crystal & space group & system & functional & remark & result \\
\hline
cyclo[C(CH$_2$CH$_3$)(O)CHCHCHCH]_ads → cyclo[C(CH$_2$CH$_3$)(O)CHCCHCH]_ads + H_ads at the rhodium (211) surface & - & - & RPBE//rev-vdW-DF2 & - & activation energy from the adsorbed reactant 1.19 eV \\
amorphous SiO2 with 4.1 OH per nm² & - & C atom (in a molecule with no bond to the surface; bonded to 3 H and C; one of 2 alike) of intact adsorbed acetylacetone (enol), coverage 0.69 per nm² & r²SCAN on r²SCAN+rVV10 geometries & one small patch, and a learned potential made the glass; the surface is metastable, as it has a lower form & Bader effective charge of carbon in the ground state -0.01 e; QTAIM charge of C in the presence of the core hole, including the hole's charge -1.15 e; screening electrons gained by the adsorbate with the core hole (Bader count, which overstates charge transfer) 0.06; difference between the highest and lowest initial-state C 1s shifts of like atoms 0.08 eV \\
α-aluminum(III) oxide & R-3c & H-H pair (H$_{i}$–H$_{i}$), charge -1, spin 1/2, about C1 symmetry & PBEsol on HSE06 geometries & this charge is never the stable one & spin population summed over all Al atoms 0.03 electrons; spin population summed over all H atoms 0.61 electrons; spin population summed over all O atoms 0.36 electrons \\
N$_2$H$_4$* → NH$_2$NH* + H* on Cp-precovered Ru(0001) (1.9 Cp/nm²) & - & 1.59 nm² cell & harmonic transition-state theory on optB88-vdW//rev-vdW-DF2 & the same calculation in rev-vdW-DF2 missed its lab check on clean surfaces' barriers & log10(k$_1$/s⁻¹), forward step, T = 200 °C 6.7; log10(k$_1$/s⁻¹), forward step, T = 300 °C 7.9; log10(k$_1$/s⁻¹), forward step, T = 400 °C 8.8; 300 °C reverse rate constant per site at unit coverages, log10(k/s⁻¹) 0.4 \\
AlCl3 adsorbate on a clean In0.5Ga0.5As(110) substrate & - & adsorbed without dissociation, 0.69/nm² & RPA@PBEsol//r²SCAN+rVV10 & not checked against measurements; the alloy is an ordered stand-in; counts from the monomer, though the vapour can be largely dimers & adsorption energy, negative when adsorption is favourable -1.94 eV \\
low-density a-InGaZnO$_4$ (ρ = 5.53 g/cm³) & - & O atom (neighbours Ga at 1.82 Å (which has 4 O), Ga at 1.89 Å (3 O), In at 2.06 Å (5 O); 3.01 Å from the defect) at an O vacancy (charge 0; the missing O was bonded to 2 In, 1 Ga and 1 Zn; nearest metals Ga at 1.4 Å, Zn at 1.6 Å, In at 2.5 Å, In at 2.9 Å and Ga at 3.1 Å) & LAK ΔSCF on r²SCAN geometries & not checked against measurements; a learned potential made the glass & O 1s core-level binding energy shift relative to the O average in the defect-free film 0.55 eV \\
wurtzite beryllium monoxide & P6$_3$mc & S substituting for O (SO), with the pure elements as reservoirs & r²SCAN with HSE06 band edges & not checked against measurements & formation energy with the Fermi level at midgap 6.64 eV; ground-state defect charge for E$_F$ − E$_V$ = E$_g$/2 0.00 e \\
silicon-rich hydrogenated amorphous silicon nitride (SiN:H) with 13% H (modelled as Si52N56H16) & - & reaction Si-Si + HF → Si-F + H-Si of one molecule with one Si-Si bond, at one 2.41 Å bond picked as typical, with the attacked Si bonded to 1 H, 2 N and 1 Si, and the leaving Si to 3 N and 1 Si at angles of 107°, 110° and 111° to the bond, at the transition state & r²SCAN+rVV10 & the glass is a bond-switching model; other bonds change too & q$_{Bader}$(attacked Si) 2.71 e; leaving Si Bader charge 2.68 e; QTAIM charge of the molecule's F atom -0.74 e; Bader charge on the transferred H atom -0.26 e \\
gas-phase dissociative ionization e⁻ + AlH3(SMe2) → AlH3⁺ + Me2S + 2 e⁻ & - & - & CCSD(T)//ωB97X-D3(BJ) & not checked against measurements & thermochemical onset at 0 K 11.34 eV \\
HCOOH/Si(111):H, with each top-layer Si bonded to a single H & - & coverage 0.87 per nm², intact & r²SCAN+rVV10 & - & surface deformation energy 0.01 eV; deformation energy of the adsorbate 0.00 eV; E$_{int}$ between the deformed adsorbate and surface -0.20 eV; adsorption energy contribution from nonlocal vdW correlation -0.12 eV; zero-point vibrational energy difference upon adsorption 0.01 eV; highest harmonic wavenumber of the adsorbate 3663 cm^-1 \\
HfZrO4 & Pc & Al on Zr's site, polar orthorhombic phase, Hf and Zr in alternate (001) planes, charge 0, spin 1/2, about C1 symmetry, nucleus: O with 1 Al at 1.99 Å, 1 Zr at 2.04 Å and 1 Hf at 2.15 Å, 2.45 Å from the atom with the most spin & r²SCAN on HSE06 geometries & a lower, rearranged state exists & eQV_zz/h at the ¹⁷O nucleus -1.61 MHz; net unpaired spin inside the atomic Voronoi polyhedron 0.139 electrons \\
AlEt3 adsorbed on bare TiN(111), ending in Ti & - & coverage 1.08 per nm², intact & vdW-DF2 & the same calculation in r2SCAN+rVV10 missed its lab check; the program warned about an electronic state; may include a change of the slab's magnetic state; counts from the monomer, though the vapour can be largely dimers; at best metastable, as a reacted form is lower in r2SCAN+rVV10 & adsorption energy, negative when adsorption is favourable -1.58 eV \\
polar orthorhombic (Pca2_1) HfO$_2$, Al on 6.25% of cation sites, Ce on 3.12% of cation sites, compensating O vacancies on 1.56% of O sites & - & stress-free, one quasi-random Hf29Al2CeO63 cell & r²SCAN+rVV10 & not checked against measurements & a-axis lattice parameter 5.229 Å; b 5.013 Å; unit-cell dimension along the c axis 5.032 Å \\
the gas-phase dissociative electron attachment e⁻ + InPhCl2 → InCl2 + Ph⁻ & - & - & r²SCAN-D4//ωB97X-D3(BJ) & not checked against measurements & thermochemical onset at 0 K 1.95 eV \\
reaction Rh(acac)(CO)2(g) + 1/2 [AlCl3]2(g) + 2 H2(g) → RhAl(s) + CH3CCC(CH3)O(g) + 2 CO(g) + 3 HCl(g) + H2O(g) & - & acac: acetylacetonate & CCSD(T) with measured sublimation enthalpies and rev-vdW-DF2's formation energy of the solid & - & reaction enthalpy ΔH at T = 298 K 3.83 eV \\
dissociative attachment process e + SbHBr → Br⁻ + SbH in the gas phase & - & - & PBE0-D3(BJ)//ωB97X-D3(BJ) & not checked against measurements & thermochemical onset at 0 K -0.57 eV \\
electron-impact fragmentation of SbH$_2$Br gas into the cation SbH$_2$⁺ and the atomic anion Br⁻ & - & - & CCSD(T)//ωB97X-D3(BJ) & not checked against measurements & thermochemical onset at 0 K 7.97 eV \\
ZrO$_2$ in the tetragonal P42/nmc structure with Ba replacing 3.12% of the cations, charge-balanced by vacancies on 1.56% of the O sites & - & clamped to the polar phase's (001) plane at -1% biaxial strain, in its own lowest orientation, one quasi-random Zr31BaO63 cell & DFT (PBEsol) & not checked against measurements & theoretical electronic band gap (counting any defect levels) 3.90 eV \\
cobalt disilicide & Fm-3m & neutral Si vacancy defect (VSi), rich limits set by the pure elements or spontaneous vacancies, ignoring other compounds & RPBE on r²SCAN geometries & not checked against measurements & E$_f$ (Co-rich) 1.38 eV; E$_f$ (Si-rich) 2.00 eV \\
V_Ga decorated with H near the a-SiO$_2$/a-InGaZnO$_4$ interface & - & 2.6 Å into the amorphous InGaZnO4 from interface 1 & HISS & one site in one model; the same calculation in HSE06 missed its lab check & defect level (+1/0) above E$_V$ of a-InGaZnO$_4$ 1.78 eV \\
slab model of the orthorhombic Pca21 ZrO$_2$ (010) surface (free-standing, 6 cation layers) & - & polar axis c, at +3% biaxial strain, bare & one-shot HSE06 on r²SCAN+rVV10 orbitals and geometries & this method missed its lab check; it may have no barrier to the lower form; only metastable; the k-mesh can miss a band edge & ionization energy (IE) from the bulk VBM to the mean vacuum level of the two faces 8.61 eV \\
gaseous Zn(iBu)2 & - & - & PBE0-D3(BJ) & - & magnitude of the dipole moment 0.21 D; highest occupied molecular orbital eigenvalue, ε$_{HOMO}$ -6.50 eV; theoretical energy difference between the LUMO and the HOMO 6.26 eV; vibrational zero-point energy 634.8 kJ mol⁻¹; molar entropy under standard conditions of pressure, 298 K 465 J/(mol K); harmonic ν̃ of the most intense IR band 3092 cm^-1 \\
gaseous MoCl(NCMe) & - & name: (acetonitrile)chloromolybdenum & CCSD(T)//ωB97X-D3(BJ) & not checked against measurements; a ground state's spin is unsure & vertical IE 7.17 eV; adiabatic ionization energy 6.86 eV; EA_ad 0.77 eV \\
clean Ru(0001) vs. amorphous HfO$_2$ with 6.7 OH/nm² & - & initial uptake of MoO2Cl2 after the inhibitor 3-hexyne (100 Pa; a full layer wherever it stays), precursor at 10 Pa & transition-state theory on r²SCAN+rVV10 (no better than guessing on published processes) & this method missed its lab check on sticking probabilities; first steps on ideal surfaces, not a film's selectivity; one patch of a glass that a learned potential made; the limits are for a further step that takes 1 s or no time; this approach missed its lab check on selectivity; uptake on Ru(0001) is rough & lower bound on the base-10 logarithm of the uptake rate on Ru(0001) relative to HfO$_2$ at 250 °C -9.6; lower bound on the base-10 logarithm of the uptake rate on Ru(0001) relative to HfO$_2$ at 400 °C -11.4; lower bound on the base-10 logarithm of the uptake rate on Ru(0001) relative to HfO$_2$ at 550 °C -12.4; upper bound on log10 of the uptake-rate ratio, Ru(0001) to HfO$_2$, at 250 °C -4.9; upper bound on log10 of the uptake-rate ratio, Ru(0001) to HfO$_2$, at 400 °C -4.7; upper bound on log10 of the uptake-rate ratio, Ru(0001) to HfO$_2$, at 550 °C -4.5 \\